First-principles data

scandium nitride (P4₂/mnm) by HSE06 => calculated Eg 3.21 eV [observed: ScN (Fm-3m): band gap = 0.9 eV]
Pt₃Cu (I4/mmm), on the lattice of Co3Cu by TM => D(E) averaged from about 0.2 eV below to about 0.2 eV above EF 0.819 states/eV per atom, average Fermi velocity 3.698 10⁵ m/s